1. amorphous Ga-Zn oxide (Ga:Zn = 1:5), interstitial H (charge -1): r²SCAN (remark: not checked against measurements; a learned potential made the glass; without the cell's charged background, about 0.2 eV higher per unit of positive charge; with the core hole its sign may differ; some sites include a lasting rearrangement of the glass; most sites probably have a lower form) defect-induced change in the average initial-state 1s binding energy of the same oxygen atoms within 4 Å of the defect (mean across 8 sites) -0.15 eV, initial-state O 1s binding energy shift (averaged over O atoms within 4 Å of the defect, relative to the same atoms in the defect-free structure, minimum of 8 sites) -0.24 eV, initial-state ΔE_B(O 1s) (mean for the defect's O neighbors within 4 Å, referenced to the same atoms in the defect-free cell, highest of 8 sites) -0.06 eV
2. a-HfO2 (6.7 OH/nm²), reaction O-H* + HfCpCl3 → O-Hf(C5H5)Cl2* + HCl (HfCpCl3 = trichloro(cyclopentadienyl)hafnium) at a full inhibitor layer of (dimethylamino)trimethylsilane (bound by SiMe3(NMe2) + H* → SiC3H9* + C2H7N; 2.5 per nm²), less one molecule per cell,, lateral cell area 1.19 nm², under 10 Pa of gas: transition-state theory on rev-vdW-DF2//r2SCAN+rVV10 (remark: not checked against measurements; one patch of a glass that a learned potential made; with estimated vibrations) log10 of the net rate per site in s⁻¹ at 150 °C, for this reaction in the absence of competing ones -2.7, log10 of the net rate per site in s⁻¹ at 250 °C, for this reaction in the absence of competing ones -2.6, log10 of the net rate per site in s⁻¹ at 350 °C, for this reaction in the absence of competing ones -2.5
3. bare Rh(111), C atom (bonded to H, 2 C and Mg, and to Rh of the surface) of intact adsorbed MgCp2, coverage 1.01 per nm²: RPBE ΔSCF on r2SCAN+rVV10 geometries (remark: its lab check passed, but had no case like this; partly dissociated, with a bond stretched by over 18%; at best metastable, as a reacted form is lower) C 1s binding energy (referenced to the Fermi level, calibrated to one measured line) 284.05 eV
4. AlEt3 adsorbed on α-cristobalite SiO2(101) with 2.4 OSiMe3 and 2.4 OH per nm², associative (non-dissociative) adsorption at 0.61 nm⁻²: r2SCAN+rVV10 (remark: distant slab atoms move, so it may depend on the cell's size; one of several forms of this termination) shortest Al(adsorbate)-O(surface) bond length 2.00 Å, maximum adsorption-induced Al–C bond length change 0.020 Å
5. elementary step CH3C(CH2)CH3* + * → CH3C(CH2)CH2* + H* on RuAl(100) with Al termination: harmonic transition-state theory on r2SCAN+rVV10//rev-vdW-DF2 (remark: the same calculation in rev-vdW-DF2 missed its lab check on barriers) base-10 logarithm of the forward reaction rate constant in s⁻¹ at 200 °C 1.5, base-10 logarithm of the forward reaction rate constant in s⁻¹ at 300 °C 3.5, base-10 logarithm of the forward reaction rate constant in s⁻¹ at 400 °C 4.9, log₁₀(k_−1/s⁻¹), reverse step, per site with θ = 1 for each reacting adsorbate, T = 300 °C 0.6, log₁₀ of the surface reaction probability per collision from the gas phase at 300 °C -8.1
6. the gas-phase dissociative electron attachment e⁻ + IrCp(PF3) → Ir(PF3)⁻ + Cp: ωB97M-V//ωB97X-D3(BJ) (remark: not checked against measurements; a ground state's spin is unsure) E_th (thermochemical, 0 K) 2.31 eV
7. gaseous InMe2(NMe3), name: dimethyl(trimethylamine)indium: ωB97M-V//ωB97X-D3(BJ) (remark: not checked against measurements) first vertical ionization energy 5.89 eV, IE_ad 4.91 eV, EA_vert 0.24 eV, AEA 0.83 eV, anion vertical electron detachment energy (VEDE) 1.22 eV
8. the gas-phase dissociative electron attachment e⁻ + SnOF2 → SnF2 + O⁻: PBE0-D3(BJ)//ωB97X-D3(BJ) (remark: not checked against measurements) E_th (thermochemical, 0 K) 0.46 eV